DFT results

PBE0@PBE predicts that a free-standing 2D crystal of Ge2Sb2S5 (parallel-stacked bilayer, S on top of Sb) has a valence band maximum below the vacuum level of 5.87 eV. PBE+D3(BJ) predicts that a free-standing 2D crystal of InTe (bilayer, 180° twist, Te above a hollow site) has a valence band maximum below the vacuum level of 4.96 eV. DFT (PBEsol) predicts that a free-standing 2D crystal of CdSc2Se4 (2L, θ = 0°, Se aligned over a deeper Se atom) has a valence band maximum below the vacuum level of 5.55 eV. DFT-LDA predicts that a free-standing 2D crystal of BSb (parallel-stacked bilayer, Sb on top of B) (remark: doubtful) has a valence band maximum below the vacuum level of 4.86 eV. DFT-LDA gives a sheet of SnSSe (two layers, parallel, Se over Sn) (remark: doubtful) a valence band maximum below the vacuum level of 6.45 eV. DFT-LDA predicts that a free-standing 2D crystal of Si3H (bilayer, 180° twist, H above a hollow site) has a valence band maximum below the vacuum level of 4.72 eV. PBE+D3(BJ) gives a free-standing 2D crystal of ordered In0.5Ga0.5Te (parallel-stacked bilayer, Te on top of Ga) (remark: doubtful) a valence band maximum below the vacuum level of 4.89 eV. PW91 gives a free-standing 2D crystal of WSeTe (2L, θ = 0°, Te-over-hollow registry) (remark: doubtful) a valence band maximum below the vacuum level of 5.24 eV. DFT-LDA predicts that a free-standing 2D crystal of ZrSSe (remark: doubtful) has a valence band maximum below the vacuum level of 6.01 eV. DFT (r2SCAN) gives a free-standing 2D crystal of SnS2 (double layer, interlayer rotation 180°, S over a subsurface S site) a valence band maximum below the vacuum level of 7.03 eV. DFT-LDA gives a sheet of CdCl2 (two layers, turned 180°, Cl over Cd) a valence band maximum below the vacuum level of 7.99 eV. rev-vdW-DF2 gives a sheet of WTe2 (two layers, turned 180°, Te over W) a valence band maximum below the vacuum level of 4.87 eV. DFT (PBE) gives a free-standing 2D crystal of PtSSe (2L, θ = 180°, Se atop S) (remark: doubtful) a valence band maximum below the vacuum level of 6.30 eV. rev-vdW-DF2 predicts that a free-standing 2D crystal of MoTe2 (parallel bilayer, Te-on-Te stacking) has a valence band maximum below the vacuum level of 5.11 eV. DFT-LDA gives a sheet of AsSbSe2Te (remark: doubtful) a valence band maximum below the vacuum level of 5.47 eV. DFT (r2SCAN) predicts that a free-standing 2D crystal of CoCl2 has a valence band maximum below the vacuum level of 6.72 eV.